Relaxed structures from a DFT study of a Si vacancy near the interface of Si3N4 on Si(111)

They can include metastable forms and reference structures, such as a clean host or a free molecule. Learned potentials proposed many of the starting structures, and made any amorphous part.

A periodic cell (H25N83Si171, net moment 2 μB), relaxed in r2SCAN:
279
Lattice="11.5491 0 0 0 13.3358 0 -0.9832 0.6514 26.3475" pbc="T T T"
Si 1.588 3.379 0.502
Si 7.4 6.495 0.463
Si 11.108 6.673 0.496
Si 3.592 6.913 0.578
Si 11.204 0.302 0.732
Si 5.251 3.59 0.706
Si 1.77 10.171 0.668
Si 5.672 10.203 0.715
Si 3.473 0.178 0.769
Si 9.298 10.226 0.932
Si 9.316 3.378 1.011
Si 7.469 0.182 1.154
Si 1.613 5.677 1.195
Si 11.293 8.989 1.273
Si 7.451 8.842 1.395
Si 5.416 5.744 1.546
Si 3.668 9.087 1.46
Si 1.552 12.386 1.492
Si 3.461 2.373 1.576
Si 7.23 2.474 1.626
Si 9.273 5.647 1.633
Si 5.446 12.4 1.554
Si 11.295 2.4 1.725
Si 9.409 12.411 1.807
Si 1.612 5.671 3.681
Si 11.282 8.988 3.729
Si 3.603 9.029 3.817
Si 7.41 8.965 3.802
Si 3.513 2.371 3.921
Si 5.46 5.719 3.917
Si 1.593 12.376 3.863
Si 5.449 12.396 3.898
Si 7.335 2.407 3.971
Si 11.258 2.366 4.033
Si 9.251 5.674 3.994
Si 9.388 12.376 4.088
Si 1.654 7.885 4.541
Si 3.508 4.597 4.648
Si 9.35 7.924 4.639
Si 3.535 11.247 4.602
Si 7.384 11.234 4.611
Si 1.624 1.237 4.745
Si 5.436 1.275 4.729
Si 11.244 4.614 4.663
Si 5.487 7.932 4.69
Si 11.293 11.188 4.687
Si 9.284 1.29 4.762
Si 7.301 4.572 4.853
Si 1.652 7.875 6.934
Si 3.548 11.221 6.939
Si 3.487 4.564 7.039
Si 11.177 4.593 7.024
Si 5.475 7.927 7.042
Si 9.32 7.904 7.001
Si 11.275 11.241 7.025
Si 7.374 11.263 6.987
Si 1.632 1.248 7.086
Si 5.436 1.251 7.085
Si 9.288 1.264 7.11
Si 7.231 4.514 7.267
Si 1.649 10.107 7.71
Si 9.31 10.149 7.721
Si 1.54 3.5 7.828
Si -0.283 6.808 7.764
Si 3.564 6.779 7.812
Si 7.375 6.796 7.83
Si 5.463 10.16 7.802
Si 3.553 13.402 7.776
Si 11.243 13.49 7.839
Si 9.256 3.471 7.902
Si 7.357 13.478 7.882
Si 5.22 3.359 8.135
Si 1.701 10.2 10.027
Si 9.362 10.189 10.041
Si -0.231 6.826 10.109
Si 3.659 13.524 10.097
Si 1.708 3.532 10.184
Si 3.626 6.793 10.18
Si 7.419 6.848 10.167
Si 5.494 10.194 10.164
Si -0.255 13.565 10.206
Si 9.367 3.486 10.263
Si 7.399 13.483 10.277
Si 3.857 2.521 10.492
Si -0.235 9.091 10.714
Si 3.56 9.035 10.84
Si 7.455 9.091 10.85
Si 1.715 12.43 10.843
Si 9.362 5.75 10.887
Si 9.387 12.376 10.892
Si 1.688 5.758 11
Si -0.226 2.456 11.107
Si 5.466 12.372 11.105
Si 5.554 5.857 11.186
Si 7.615 2.265 11.289
Si 3.8 2.453 12.91
Si -0.242 9.102 13.001
Si 9.394 5.826 13.202
Si 3.506 9.062 13.154
Si 7.433 9.107 13.163
Si 9.411 12.368 13.212
Si 1.71 12.466 13.169
Si 1.809 5.821 13.386
Si -0.223 2.591 13.525
Si 5.428 12.338 13.541
Si 5.64 5.776 13.586
Si 7.573 2.312 13.682
Si 1.791 1.414 13.851
Si 9.4 8.072 13.878
Si -0.166 11.278 13.88
Si 3.697 4.508 14.045
Si 5.472 8.128 14.014
Si 7.479 11.271 14.024
Si 1.56 8.077 14.074
Si -0.21 5.05 14.205
Si 3.416 11.145 14.17
Si 9.621 1.077 14.315
Si 5.393 1.246 14.288
Si 7.679 4.68 14.353
H 7.651 11.069 15.496
N 2.06 1.45 15.575
N 3.558 3.884 15.64
N 9.709 8.239 15.597
N 5.425 8.755 15.628
N 0.176 11.23 15.618
H 7.144 2.159 15.793
N -0.511 5.882 15.826
N 1.067 8.441 15.8
N 3.023 10.482 15.816
N 9.908 13.595 15.872
N 4.835 1.254 16.023
H 9.397 9.128 15.978
H 1.712 0.668 16.131
N 8.118 4.838 16.052
H 6.198 8.442 16.213
Si 3.394 2.249 16.251
Si -0.395 7.628 16.317
Si 1.353 10.12 16.32
Si 9.75 5.019 16.644
Si 4.325 9.601 16.632
H -0.285 3.173 16.665
Si -0.536 12.407 16.664
N 7.192 2.267 16.806
N 10.289 3.389 16.84
Si 4.031 4.399 17.242
Si 8.808 13.363 17.199
Si 7.12 3.958 17.261
N 7.081 13.019 17.259
Si 5.98 1.161 17.352
N 5.636 4.623 17.486
H 3.236 7.656 17.494
H 8.214 7.844 17.537
H 1.993 5.44 17.645
H 3.55 12.437 17.595
N 5.245 10.588 17.687
N 9.718 11.914 17.675
N 0.724 13.063 17.695
N 3.269 2.862 17.841
N 3.676 8.525 17.786
N 2.933 5.521 18.017
N 10.865 8.165 18.05
N 1.011 10.416 18.022
Si 6.642 11.516 18.037
H 0.477 0.632 18.087
N 9.625 5.806 18.174
Si 9.652 2.726 18.279
N 9.402 1.052 18.436
Si 9.305 7.429 18.409
N 7.878 10.367 18.53
N 3.252 12.168 18.528
N 8.181 3.626 18.645
Si 1.586 11.946 18.71
H 10.17 5.387 18.919
N 5.146 1.435 18.991
Si 0.109 9.348 19.042
Si 9.273 11.22 19.143
H 0.178 3.512 19.155
Si 4.487 11.165 19.193
Si 4.45 8.383 19.297
Si 3.763 2.553 19.416
N -0.593 2.916 19.425
N 6.144 8.121 19.365
H 7.348 1.069 19.546
N 5.922 12.078 19.487
Si 3.077 5.574 19.729
Si 7.364 9.259 19.677
Si 8.712 0.673 19.945
H 1.679 1.614 19.916
N 8.493 7.778 19.998
N 10.365 10.157 20.015
N 3.713 7.121 20.134
N 4.064 4.155 20.248
Si 7.795 4.189 20.176
Si 5.599 13.597 20.161
N 6.603 5.421 20.281
N 4.149 9.816 20.268
N 8.619 12.334 20.317
N 1.203 9.005 20.357
N 1.515 11.971 20.444
N 2.446 1.984 20.472
N 1.526 6.106 20.533
Si 6.837 7.018 20.468
Si 2.213 7.684 20.832
H 9.094 7.879 20.824
N 9.285 4.53 20.946
Si 10.382 3.168 20.997
N 9.18 1.826 21.159
N 6.776 3.246 21.231
Si 5.501 4.413 21.211
N 7.215 9.939 21.216
N 4.382 12.956 21.254
Si 1.371 10.493 21.376
N 6.573 0.667 21.567
Si 2.781 12.512 21.615
Si 7.756 11.553 21.714
N 0.335 3.914 21.792
Si 10.224 10.1 21.793
Si 0.665 5.575 21.909
Si 7.615 1.97 21.973
Si 3.779 9.648 22.037
N 6.532 7.36 22.141
Si 2.068 1.967 22.192
N 2.754 10.938 22.339
N 2.742 8.253 22.38
Si 9.424 5.042 22.537
N -0.838 6.206 22.54
Si 6.612 8.981 22.549
N 0.162 10.433 22.526
N 9.132 11.17 22.606
Si 5.495 13.143 22.566
N 9.615 8.698 22.771
N 2.423 13.682 22.754
N 5.174 4.994 22.859
N 6.541 11.9 23.008
H 2.616 5.495 23.093
N 5.088 9.556 23.069
N 0.594 1.918 23.187
N 3.324 2.699 23.237
N 8.045 5.51 23.327
N 1.693 5.885 23.285
N 9.948 3.628 23.427
Si 6.446 6.117 23.386
Si 0.095 3.523 23.497
N 7.809 1.91 23.671
Si 10.483 7.475 23.671
Si 1.98 7.545 23.781
Si 8.912 9.928 23.8
Si 3.292 1.079 24.019
Si 4.38 3.86 23.995
N 4.958 13.914 24.004
N 0.429 8.206 24.147
N 7.294 9.539 24.086
Si 5.951 10.663 24.074
Si 0.202 9.945 24.187
Si 6.349 1.537 24.559
Si 9.114 2.675 24.596
Si 0.579 1.7 24.895
N 5.595 2.997 24.866
N 10.181 10.175 24.914
Si 8.334 5.702 25.011
H 3.915 7.936 24.992
H 2.046 11.177 24.996
N 9.664 6.872 25.149
N 0.628 3.479 25.17
H 6.277 3.672 25.209
N 6.709 6.449 25.156
N 2.959 7.651 25.185
H 4.939 12.259 25.224
H 3.305 5.535 25.326
N 1.139 10.829 25.28
H 10.143 11.104 25.316
N 2.157 0.985 25.376
N 10.339 1.465 25.354
N 3.849 4.683 25.391
N 5.056 11.256 25.38
N 8.516 4.037 25.609
H 7.656 13.34 25.608
H 8.127 11.268 25.843
N 7.054 0.776 25.868

A periodic cell (H25N83Si171, charge +2), relaxed in r2SCAN:
279
Lattice="11.5491 0 0 0 13.3358 0 -0.9832 0.6514 26.3475" pbc="T T T"
Si 1.595 3.383 0.499
Si 7.408 6.494 0.461
Si 11.116 6.673 0.485
Si 3.596 6.92 0.579
Si 11.207 0.306 0.731
Si 5.256 3.593 0.699
Si 1.776 10.176 0.666
Si 5.677 10.21 0.719
Si 3.475 0.182 0.767
Si 9.302 10.231 0.929
Si 9.324 3.378 1.012
Si 7.472 0.183 1.152
Si 1.624 5.681 1.193
Si 11.299 8.994 1.249
Si 7.458 8.845 1.387
Si 5.421 5.749 1.538
Si 3.674 9.1 1.471
Si 1.558 12.392 1.494
Si 3.469 2.377 1.577
Si 7.236 2.475 1.617
Si 9.293 5.65 1.626
Si 5.448 12.407 1.559
Si 11.308 2.403 1.726
Si 9.415 12.415 1.801
Si 1.643 5.677 3.684
Si 11.297 9 3.715
Si 7.424 8.971 3.791
Si 3.614 9.051 3.836
Si 3.532 2.38 3.925
Si 5.477 5.732 3.907
Si 1.605 12.389 3.868
Si 5.463 12.409 3.903
Si 7.353 2.413 3.96
Si 11.278 2.369 4.036
Si 9.296 5.689 3.98
Si 9.4 12.383 4.082
Si 1.667 7.898 4.537
Si 9.37 7.936 4.628
Si 7.398 11.238 4.604
Si 3.548 11.282 4.633
Si 5.456 1.286 4.737
Si 3.537 4.603 4.664
Si 11.286 4.613 4.669
Si 5.501 7.945 4.684
Si 11.305 11.196 4.684
Si 1.647 1.248 4.757
Si 9.299 1.295 4.755
Si 7.346 4.596 4.794
Si 1.672 7.893 6.927
Si 11.233 4.6 7.043
Si 5.491 7.94 7.035
Si 9.341 7.92 6.989
Si 3.571 11.266 6.989
Si 7.395 11.265 6.978
Si 11.286 11.252 7.022
Si 1.639 1.253 7.107
Si 5.489 1.283 7.097
Si 9.302 1.27 7.101
Si 3.554 4.585 7.067
Si 7.325 4.567 7.173
Si 1.665 10.13 7.714
Si 9.328 10.154 7.724
Si -0.26 6.821 7.761
Si 3.579 6.805 7.82
Si 7.401 6.821 7.822
Si 5.484 10.177 7.807
Si 11.249 13.495 7.846
Si 1.627 3.489 7.877
Si 9.301 3.481 7.883
Si 3.591 13.5 7.856
Si 7.382 13.47 7.886
Si 5.387 3.434 8.074
Si 1.678 10.139 10.022
Si 9.332 10.152 10.042
Si -0.276 6.802 10.096
Si 9.268 3.487 10.241
Si 1.405 3.643 10.22
Si 3.624 6.782 10.184
Si 7.376 6.808 10.16
Si 5.473 10.171 10.159
Si 3.642 13.305 10.179
Si -0.287 13.542 10.207
Si 7.401 13.462 10.276
Si 5.375 3.38 10.593
Si -0.261 9.063 10.74
Si 9.332 5.735 10.902
Si 3.548 9.023 10.867
Si 7.43 9.057 10.873
Si 9.37 12.338 10.915
Si 1.65 12.366 10.881
Si 1.674 5.801 11.052
Si 7.431 2.304 11.236
Si -0.352 2.426 11.163
Si 5.519 5.704 11.182
Si 5.512 12.337 11.178
Si 3.826 2.461 12.671
Si -0.26 9.089 13.02
Si 9.37 5.822 13.215
Si 3.486 9.056 13.177
Si 7.411 9.092 13.184
Si 1.686 12.434 13.184
Si 9.391 12.352 13.231
Si 1.784 5.824 13.418
Si -0.259 2.614 13.56
Si 5.623 5.767 13.594
Si 5.423 12.31 13.588
Si 7.547 2.32 13.664
Si 1.769 1.404 13.77
Si 9.384 8.065 13.9
Si -0.191 11.263 13.91
Si 3.679 4.487 14.005
Si 5.449 8.119 14.034
Si 1.545 8.08 14.109
Si 7.477 11.249 14.066
Si -0.236 5.065 14.235
Si 3.4 11.133 14.198
Si 9.609 1.065 14.33
Si 5.387 1.237 14.258
Si 7.66 4.68 14.368
N 2.085 1.407 15.481
H 7.668 11.032 15.529
N 3.528 3.853 15.586
N 9.695 8.236 15.61
N 5.408 8.737 15.643
N 0.157 11.221 15.632
H 7.12 2.161 15.778
N -0.532 5.881 15.84
N 1.05 8.438 15.817
N 3.007 10.473 15.828
N 9.888 13.588 15.873
H 1.839 0.547 15.974
N 4.827 1.247 15.982
H 9.359 9.11 16.006
N 8.103 4.832 16.055
Si 3.384 2.23 16.216
H 6.175 8.418 16.233
Si -0.414 7.629 16.346
Si 1.337 10.117 16.345
H -0.291 3.193 16.709
Si 9.731 5.014 16.665
Si 4.312 9.593 16.653
Si -0.544 12.409 16.683
N 7.175 2.259 16.791
N 10.269 3.381 16.833
Si 4 4.385 17.21
N 7.064 13.006 17.244
Si 8.79 13.354 17.207
Si 5.967 1.149 17.339
Si 7.096 3.947 17.258
N 5.605 4.611 17.433
H 3.224 7.646 17.505
H 8.209 7.837 17.548
H 1.964 5.439 17.636
H 3.545 12.419 17.6
N 5.233 10.582 17.693
N 9.707 11.913 17.682
N 0.735 13.059 17.683
N 3.248 2.842 17.802
N 3.657 8.518 17.796
H 0.553 0.662 18.024
N 2.911 5.506 17.993
N 0.992 10.418 18.034
Si 6.632 11.508 18.043
N 10.852 8.16 18.062
N 9.613 5.801 18.188
Si 9.629 2.72 18.28
N 9.379 1.048 18.435
Si 9.292 7.423 18.432
N 7.871 10.362 18.534
N 3.245 12.161 18.534
N 8.154 3.621 18.639
Si 1.579 11.945 18.72
N 5.126 1.425 18.965
H 10.117 5.361 18.951
H 0.167 3.499 19.15
Si 0.097 9.344 19.059
Si 4.48 11.163 19.209
Si 9.262 11.216 19.153
Si 4.442 8.379 19.305
Si 3.742 2.546 19.393
N -0.615 2.918 19.418
N 6.136 8.12 19.366
H 7.33 1.055 19.539
N 5.917 12.078 19.486
Si 3.062 5.568 19.713
Si 7.354 9.257 19.685
H 1.708 1.507 19.932
Si 8.695 0.669 19.95
N 8.482 7.774 20.011
N 10.354 10.154 20.023
N 3.704 7.109 20.127
N 4.05 4.147 20.223
Si 7.777 4.189 20.176
Si 5.589 13.599 20.155
N 6.582 5.419 20.268
N 4.141 9.81 20.276
N 8.608 12.331 20.324
N 1.197 9.001 20.363
N 1.506 11.969 20.45
N 2.438 1.982 20.459
N 1.516 6.101 20.523
Si 6.821 7.015 20.472
Si 2.207 7.676 20.832
H 9.079 7.875 20.84
N 9.27 4.529 20.94
Si 10.369 3.167 20.994
N 9.162 1.827 21.154
N 6.759 3.247 21.227
Si 5.482 4.409 21.203
N 7.207 9.936 21.224
N 4.373 12.946 21.247
Si 1.364 10.489 21.383
N 6.555 0.674 21.563
Si 2.773 12.507 21.622
Si 7.75 11.548 21.723
N 0.326 3.91 21.785
Si 10.216 10.099 21.802
Si 0.656 5.572 21.9
Si 7.6 1.973 21.973
Si 3.772 9.643 22.046
N 6.52 7.357 22.144
Si 2.062 1.972 22.186
N 2.746 10.934 22.346
N 2.739 8.245 22.381
Si 9.415 5.041 22.531
N 10.702 6.205 22.533
N 0.155 10.43 22.533
Si 6.604 8.977 22.557
N 9.127 11.169 22.616
Si 5.485 13.141 22.562
N 2.415 13.686 22.749
N 9.607 8.696 22.777
N 5.162 4.991 22.854
N 6.535 11.903 23.01
H 2.608 5.492 23.081
N 5.082 9.556 23.078
N 0.59 1.923 23.188
N 3.316 2.703 23.233
N 8.036 5.505 23.325
N 1.685 5.881 23.279
N 9.942 3.628 23.424
Si 6.436 6.111 23.384
Si 0.09 3.528 23.493
N 7.799 1.913 23.671
Si 10.479 7.471 23.667
Si 1.973 7.54 23.78
Si 8.907 9.925 23.808
Si 3.285 1.082 24.013
Si 4.372 3.859 23.992
N 4.949 13.914 24.002
N 7.288 9.54 24.095
Si 5.946 10.665 24.078
N 0.424 8.202 24.152
Si 0.198 9.942 24.192
Si 6.339 1.536 24.558
Si 9.109 2.674 24.592
Si 0.576 1.704 24.893
N 5.585 2.997 24.871
N 10.178 10.177 24.925
Si 8.333 5.698 25.006
H 3.909 7.941 24.987
H 2.046 11.177 24.99
N 9.665 6.867 25.147
N 0.624 3.484 25.172
H 6.272 3.673 25.203
N 6.709 6.444 25.161
N 2.953 7.658 25.188
H 4.927 12.263 25.222
H 3.293 5.533 25.326
N 1.143 10.826 25.283
H 10.143 11.12 25.296
N 2.155 0.99 25.378
N 10.338 1.467 25.357
N 3.843 4.685 25.391
N 5.055 11.262 25.387
N 8.518 4.035 25.612
H 7.638 13.328 25.6
H 8.124 11.278 25.843
N 7.046 0.769 25.865

A periodic cell (H25N83Si171, charge +1, net moment 1 μB), relaxed in r2SCAN:
279
Lattice="11.5491 0 0 0 13.3358 0 -0.9832 0.6514 26.3475" pbc="T T T"
Si 1.592 3.379 0.502
Si 7.404 6.492 0.464
Si 11.115 6.67 0.491
Si 3.595 6.916 0.579
Si 11.206 0.301 0.731
Si 5.253 3.589 0.703
Si 1.773 10.172 0.668
Si 5.675 10.206 0.72
Si 3.474 0.179 0.769
Si 9.3 10.225 0.933
Si 9.319 3.376 1.012
Si 7.471 0.179 1.152
Si 1.621 5.676 1.198
Si 11.297 8.989 1.263
Si 7.453 8.841 1.395
Si 5.417 5.744 1.544
Si 3.672 9.092 1.468
Si 1.555 12.387 1.494
Si 3.464 2.373 1.58
Si 7.232 2.471 1.62
Si 9.287 5.647 1.628
Si 5.446 12.403 1.561
Si 11.3 2.399 1.725
Si 9.411 12.41 1.804
Si 1.635 5.667 3.689
Si 11.291 8.989 3.724
Si 3.609 9.039 3.83
Si 7.416 8.963 3.8
Si 3.523 2.371 3.928
Si 5.468 5.723 3.914
Si 1.598 12.378 3.867
Si 5.454 12.402 3.907
Si 7.341 2.405 3.964
Si 11.266 2.362 4.034
Si 9.282 5.679 3.984
Si 9.392 12.374 4.085
Si 1.663 7.885 4.541
Si 9.361 7.925 4.635
Si 7.389 11.231 4.611
Si 3.539 11.262 4.625
Si 5.445 1.279 4.747
Si 3.529 4.592 4.674
Si 11.273 4.607 4.67
Si 5.492 7.935 4.692
Si 11.297 11.189 4.687
Si 1.633 1.238 4.752
Si 9.289 1.288 4.758
Si 7.333 4.585 4.807
Si 1.665 7.879 6.932
Si 11.223 4.586 7.038
Si 5.481 7.932 7.045
Si 9.332 7.907 6.997
Si 11.277 11.241 7.025
Si 3.555 11.256 6.974
Si 7.38 11.258 6.986
Si 1.631 1.243 7.097
Si 5.464 1.273 7.108
Si 9.289 1.261 7.105
Si 3.541 4.566 7.079
Si 7.301 4.549 7.191
Si 1.656 10.115 7.711
Si 9.316 10.144 7.725
Si -0.267 6.805 7.764
Si 3.572 6.787 7.827
Si 7.39 6.807 7.828
Si 5.467 10.169 7.811
Si 3.568 13.466 7.838
Si 11.239 13.486 7.844
Si 1.604 3.477 7.874
Si 9.289 3.474 7.885
Si 7.366 13.466 7.891
Si 5.364 3.415 8.111
Si 1.664 10.132 10.023
Si 9.322 10.143 10.044
Si -0.265 6.783 10.103
Si 9.265 3.477 10.244
Si 1.462 3.566 10.221
Si 3.62 6.768 10.194
Si 7.373 6.804 10.169
Si 5.46 10.186 10.168
Si 3.588 13.391 10.16
Si -0.3 13.529 10.207
Si 7.378 13.464 10.283
Si 5.342 3.359 10.661
Si -0.268 9.046 10.729
Si 9.333 5.727 10.899
Si 3.54 9.015 10.86
Si 7.416 9.054 10.865
Si 9.351 12.335 10.906
Si 1.649 12.354 10.856
Si 1.678 5.754 11.04
Si -0.353 2.422 11.14
Si 5.458 12.364 11.149
Si 7.426 2.311 11.239
Si 5.523 5.694 11.189
Si 3.864 2.497 12.715
Si -0.255 9.097 13.011
Si 9.38 5.824 13.211
Si 3.493 9.063 13.171
Si 7.418 9.104 13.177
Si 1.692 12.45 13.165
Si 9.393 12.357 13.224
Si 1.797 5.822 13.409
Si -0.237 2.6 13.539
Si 5.633 5.786 13.602
Si 5.416 12.335 13.565
Si 1.813 1.429 13.738
Si 7.563 2.319 13.668
Si 9.389 8.072 13.892
Si -0.182 11.276 13.896
Si 3.7 4.502 14.022
Si 5.459 8.13 14.029
Si 7.468 11.266 14.046
Si 1.549 8.081 14.094
Si -0.225 5.059 14.222
Si 3.403 11.146 14.185
Si 9.621 1.072 14.319
Si 5.397 1.26 14.264
Si 7.667 4.684 14.366
N 2.105 1.427 15.463
H 7.645 11.052 15.513
N 3.542 3.872 15.607
N 9.698 8.238 15.606
N 5.412 8.745 15.642
N 0.159 11.224 15.625
H 7.141 2.16 15.785
N -0.523 5.883 15.834
N 1.056 8.442 15.81
N 3.011 10.482 15.823
H 1.841 0.569 15.947
N 9.896 13.595 15.871
N 4.841 1.259 15.995
H 9.374 9.119 15.996
N 8.11 4.836 16.058
Si 3.394 2.241 16.216
H 6.178 8.426 16.232
Si -0.407 7.63 16.333
Si 1.341 10.122 16.333
Si 4.315 9.602 16.645
H -0.287 3.189 16.692
Si 9.739 5.018 16.658
Si -0.539 12.413 16.673
N 7.193 2.261 16.798
N 10.279 3.387 16.837
Si 4.011 4.388 17.222
Si 8.799 13.362 17.203
Si 5.977 1.158 17.342
Si 7.108 3.95 17.261
N 7.073 13.013 17.252
N 5.616 4.607 17.459
H 3.227 7.656 17.499
H 8.21 7.842 17.544
H 1.977 5.446 17.636
H 3.55 12.428 17.6
N 5.238 10.587 17.692
N 9.715 11.917 17.679
N 0.74 13.061 17.677
N 3.25 2.844 17.81
N 3.663 8.526 17.793
H 0.567 0.668 18.01
N 2.921 5.51 18.003
N 0.998 10.421 18.028
Si 6.637 11.514 18.041
N 10.857 8.164 18.057
N 9.618 5.806 18.184
Si 9.64 2.724 18.28
N 9.391 1.052 18.437
Si 9.298 7.428 18.423
N 7.875 10.366 18.532
N 3.25 12.166 18.534
N 8.167 3.624 18.643
Si 1.583 11.949 18.713
H 10.134 5.373 18.942
N 5.135 1.431 18.973
Si 0.102 9.348 19.051
Si 9.268 11.22 19.148
H 0.168 3.515 19.153
Si 4.484 11.166 19.204
Si 4.445 8.382 19.301
Si 3.748 2.547 19.395
N -0.605 2.92 19.422
N 6.139 8.122 19.365
H 7.339 1.062 19.542
N 5.921 12.079 19.488
Si 3.068 5.57 19.719
Si 7.358 9.259 19.681
Si 8.704 0.672 19.948
H 1.681 1.572 19.921
N 8.486 7.777 20.006
N 10.359 10.157 20.019
N 3.707 7.115 20.129
N 4.055 4.149 20.23
Si 7.785 4.19 20.177
Si 5.594 13.601 20.156
N 6.59 5.421 20.274
N 4.146 9.814 20.274
N 8.614 12.334 20.321
N 1.2 9.004 20.359
N 1.509 11.971 20.445
N 2.438 1.983 20.462
N 1.52 6.104 20.527
Si 6.827 7.017 20.47
Si 2.209 7.681 20.831
H 9.085 7.878 20.834
N 9.276 4.531 20.944
Si 10.374 3.168 20.996
N 9.17 1.827 21.157
N 6.767 3.248 21.23
Si 5.489 4.41 21.204
N 7.21 9.938 21.22
N 4.377 12.953 21.248
Si 1.367 10.493 21.379
N 6.562 0.673 21.565
Si 2.776 12.511 21.616
Si 7.752 11.551 21.718
N 0.33 3.912 21.789
Si 10.22 10.1 21.798
Si 0.661 5.574 21.904
Si 7.607 1.972 21.973
Si 3.775 9.646 22.042
N 6.525 7.359 22.143
Si 2.065 1.97 22.187
N 2.749 10.937 22.341
N 2.741 8.249 22.38
Si 9.419 5.042 22.535
N 10.706 6.206 22.536
N 0.158 10.431 22.53
Si 6.607 8.98 22.553
N 9.129 11.17 22.612
Si 5.489 13.143 22.562
N 2.418 13.685 22.75
N 9.611 8.697 22.774
N 5.166 4.992 22.855
N 6.537 11.902 23.008
H 2.612 5.493 23.085
N 5.084 9.557 23.075
N 0.592 1.921 23.188
N 3.32 2.701 23.234
N 8.04 5.508 23.327
N 1.69 5.883 23.281
N 9.945 3.628 23.426
Si 6.44 6.113 23.385
Si 0.093 3.526 23.495
N 7.804 1.91 23.671
Si 10.482 7.473 23.669
Si 1.977 7.542 23.78
Si 8.909 9.927 23.804
Si 3.288 1.08 24.015
Si 4.376 3.858 23.993
N 4.953 13.913 24.002
N 0.427 8.204 24.149
N 7.291 9.54 24.091
Si 5.948 10.665 24.077
Si 0.2 9.944 24.189
Si 6.343 1.535 24.558
Si 9.112 2.674 24.594
Si 0.578 1.702 24.894
N 5.59 2.996 24.866
N 10.179 10.176 24.92
Si 8.334 5.699 25.009
H 3.913 7.934 24.989
H 2.046 11.177 24.994
N 9.666 6.868 25.149
N 0.626 3.481 25.172
H 6.275 3.672 25.205
N 6.709 6.445 25.16
N 2.956 7.653 25.186
H 4.935 12.262 25.226
H 3.294 5.529 25.328
N 1.141 10.826 25.283
H 10.144 11.112 25.308
N 2.156 0.987 25.378
N 10.339 1.464 25.355
N 3.846 4.681 25.392
N 5.057 11.26 25.387
N 8.517 4.034 25.611
H 7.645 13.329 25.602
H 8.124 11.267 25.846
N 7.048 0.768 25.866
